Computed values

r2SCAN run on Y3Ag2PdSi2Ge (Amm2) finished: enthalpy of formation = -0.78 eV per atom